DFT results

rhombohedral Ba$_{4}$ScRu$_{3}$O$_{12}$ (R-3m) | HSE06 hybrid DFT | calculated band gap 1.5 eV
tetragonal AgSnSeS (P4mm) | r²SCAN+rVV10 | interband ε2 (3 eV) 9.1 | interband ε2 (5 eV) 8.2